Benchmark for Nb3MnS6 (P6322)

Lattice constant c: calculated: r2SCAN 12.56 Å | expt.: 12.629 Å (ordered 2s-NbS2 superstructure, X-ray powder diffraction)
Density: calculated: r2SCAN 4.73 g/cm³; r2SCAN+rVV10 4.82 g/cm³; PBE 4.8 g/cm³ | expt.: 4.78 g/cm³ (X-ray)